Computed values

formula, space group, case, theory, remark, result
aqueous half-reaction [WOF3(H2O)2] + e⁻ ⇌ [WF3(OH)2(H2O)]⁻, -, -, ωB97M-V/C-PCM//B3LYP-D4 with no outer waters and a literature proton hydration energy, the same calculation in ωB97M-V/SMD missed its lab check; a species may have a lower form, standard-state reduction potential referenced to SHE -0.86 V
adsorbate-free TiC(100), -, "ordered monolayer of the amine C4H11N (R-NH2 → RNH2*, R = butyl), coverage 4.29 molecules nm⁻², 2 per surface cell", optB88-vdW on rev-vdW-DF2 geometries, not checked against measurements, "average reaction energy per adsorbate (uncoated surface and gas as reference, negative = favourable) -1.26 eV"
In dangling bond (backed by two As and two O) with added F near the interface of Al2O3 on In-terminated InAs(001), -, "1.0 Å into InAs from interface 1 (cation-terminated top (001) face of InAs, in contact with Al2O3)", HSE06, "one site in one model; the site was built around H, so may be tight; a lower structure may be missing; the passivant also bonds to other atoms; not checked against measurements", "F passivation (binding) energy vs. interstitial F at 7.3 Å depth in InAs, E_F − E_VBM = 0 in InAs, positive if bound 0.28 eV; E_bind(F) w.r.t. F_i 7.3 Å into InAs, positive if bound, E_F = E_midgap of InAs 0.43 eV; E_bind(F) w.r.t. F_i 7.3 Å into InAs, positive if bound, E_F at CBM(InAs) 0.43 eV"
amorphous SiO2 with 4.1 Si-CH3 per nm², -, "one impact of a neutral 35 eV Ar atom, incident along the normal, on a line that passes 0.98 Å from H 1.2 Å above the top and 1.54 Å from H 1.4 Å above the top, slab at 0 K, depths below the host's highest atom, negative above it", r2SCAN molecular dynamics, "the total energy wasn't well conserved; one trajectory, not a mean; a learned potential made the glass", net potential-energy increase ΔE_p after 36.3 fs 8.88 eV; net potential-energy increase ΔE_p after 40.5 fs 10.96 eV; net potential-energy increase ΔE_p after 91.6 fs 14.14 eV; net potential-energy increase ΔE_p after 221.8 fs 13.27 eV; net potential-energy increase ΔE_p after 327.3 fs 10.97 eV; net potential-energy increase ΔE_p after 485.2 fs 7.80 eV
beta-Ga2O3, C2/m, "C on O's site next to Zn on Ga's site, charge 0, spin 1/2, on the Ga site with 4 O at a mean 1.84 Å and the O site with 3 Ga at a mean 1.87 Å, about C1 symmetry, nucleus: Ga with 3 O at 1.84 to 1.88 Å and 1 C at 1.99 Å, 1.99 Å from the atom with the most spin", DD-PBE0 on HSE06 geometries, the isotropic part lacks core polarization, ⁶⁹Ga isotropic hyperfine coupling -16.5 MHz; ⁶⁹Ga anisotropic hyperfine parameter b (A∥ = a + 2b) 11.9 MHz
amorphous In-Ga-Zn oxide (In:Ga:Zn = 1:1:4), -, "O atom (bonded to 2 In and 2 Zn at 2.02 to 2.23 Å), defect-free, quenched sample 6", HSE06 on r2SCAN geometries, such values missed their lab check; a learned potential made the glass, ¹⁷O quadrupole coupling C_Q (eQV_zz/h) -3.38 MHz
"initially bare amorphous InGaZnO4, with O replaced by 2 Br at 3.4 per nm²", -, "recoil ejection of InBr from the surface, InBr pushed outward along the surface normal as a whole, 3 In-O and 2 In-Br bonds to the substrate, In 1.86 Å under the highest atom, 1.16 nm² surface cell, 0 K", PBEsol on r2SCAN geometries, not checked against measurements; a learned potential made the glass, ΔE for removal of neutral InBr to infinity (all atoms frozen) 6.28 eV
titanium monosilicide, #62, "helium diffusing interstitially, slowest axis ∥ [001]", r2SCAN + harmonic transition-state theory, not checked against measurements, "log10 diffusivity (m²/s, T = 100 °C) -20.6; log10 diffusivity (m²/s, T = 400 °C) -14.3; log10 diffusivity (m²/s, T = 800 °C) -11.4; apparent activation energy of the diffusion coefficient at 400 °C 1.04 eV; base-10 logarithm of the Arrhenius prefactor for diffusion in m²/s at 400 °C -6.6"
"aqueous conversion of [Ce(C7H3NO4)(H2O)6]⁺ (capped square antiprismatic, doublet, ligand bound by 2 carboxyl O and 1 ring N) to [Ce(C7H3NO4)(H2O)5]⁺ (dodecahedral, doublet, ligand bound by 2 carboxyl O and 1 ring N)", -, "balanced by liquid water; ligand, in any protonation state: dipicolinate", r2SCAN-D4/SMD//B3LYP-D4 with no outer waters, "not checked against measurements; Ce's f orbital was held fixed, which can move it by several kJ/mol", ΔG°(25 °C) 6.4 kJ/mol
a-In–Ga–Zn–O with cation ratio In:Ga:Zn = 2:1:3, -, "random atom, defects: none", HSE06 ΔSCF on r2SCAN geometries, not checked against measurements; a learned potential made the glass, "mean O 1s binding energy of the 5 sites bound to 2 In, 1 Ga and 1 Zn minus that of all O atoms in the defect-free film 0.10 eV; site-averaged oxygen 1s core-electron binding energy shift (ΔCEBE) for the 8 sites bonded to 2 indium and 2 zinc atoms, relative to the oxygen mean in the defect-free film -0.07 eV; site-averaged oxygen 1s core-electron binding energy shift (ΔCEBE) for the 6 sites bonded to 3 indium and 1 zinc atoms, relative to the oxygen mean in the defect-free film -0.14 eV; mean O 1s binding energy of the 4 sites bound to 1 In, 1 Ga and 1 Zn minus that of all O atoms in the defect-free film 0.06 eV; mean O 1s binding energy of the 11 sites bound to 1 In, 1 Ga and 2 Zn minus that of all O atoms in the defect-free film 0.21 eV; site-averaged oxygen 1s core-electron binding energy shift (ΔCEBE) for the 4 sites bonded to 1 indium and 3 zinc atoms, relative to the oxygen mean in the defect-free film -0.30 eV"
CH3N(C)CH2CHCH2* dissociation to CH3N(C)CH2CCH2* + H* at the (111) surface of nickel, -, -, harmonic transition-state theory on RPBE//rev-vdW-DF2, -, log10 k_f(200 °C) in s⁻¹ 6.0; log10 k_f(300 °C) in s⁻¹ 7.2; log10 k_f(400 °C) in s⁻¹ 8.1; log10 of the reverse reaction rate per site in s⁻¹ at unit coverages and 300 °C 8.0
Si2N2O, Cmc21, "B on Si's site next to P on Si's site, charge +1, spin 1/2, about C1 symmetry", r2SCAN on HSE06 geometries, not fully relaxed, summed spin population Σρ(B) -0.01 electrons; summed spin population Σρ(N) 0.91 electrons; summed spin population Σρ(O) 0.12 electrons; summed spin population Σρ(P) 0.00 electrons; summed spin population Σρ(Si) -0.01 electrons
"Cl/Si(100)-(2×1) (two Cl per dimer, one on each atom)", -, "one impact of a neutral 25 eV Ne atom, polar angle 0°, aim 0.1 Å from highest Si, trajectory clearing Cl at 1.9 Å above the top by 0.75 Å and Si at the top by 0.10 Å, T_slab = 0 K, at F_max on the projectile", r2SCAN+rVV10 on r2SCAN geometries, "not checked against measurements; one trajectory, not a mean", potential energy relative to the slab at rest and the projectile at infinity 12.16 eV
amorphous hydrogenated silicon-rich nitride (SiN:H) with 13 atomic percent hydrogen (simulation cell Si52N56H16), -, "reaction Si-H + H2 → Si-H + H2 of one molecule with one Si-H bond, min. found across such bonds", r2SCAN on r2SCAN+rVV10 geometries, "barely checked against measurements; the glass is a bond-switching model; probably about 0.2 eV too low, to judge by coupled cluster on molecules", E_TS (vs. free gas + empty glass) 1.91 eV
vacant oxygen site near the boundary between the Al2O3 overlayer and indium-terminated InP(001), -, "4.6 Å into the amorphous Al2O3 from interface 1, the upper cation-terminated (001) face of InP against Al2O3, at a site bonded to 3 Al", HISS, one site in one model; one charge is only metastable; a charge may be bound only by the small cell; the same calculation in HSE06 missed its lab check, +1/0 trap level above the InP valence band edge 3.07 eV
IrO2, P42/mnm, "K migration by the vacancy mechanism, on Ir's site, paired with a vacancy of Ir", r2SCAN, this method missed its lab check; a structure wasn't relaxed in its final electronic state; an upper bound, E_a for diffusion at constant c_v 4.14 eV